Computed values

Q: What does GGA-PBEsol give for PtSn2 (I4/mcm, No. 140)?
A: The ρ × λ parallel to the c axis is 17.04 10⁻¹⁶ Ω m².

Q: What does r²SCAN give for ScZr2N3 (P-3m1, No. 164)?
A: The ρ × λ parallel to the c axis is 14.27 10⁻¹⁶ Ω m².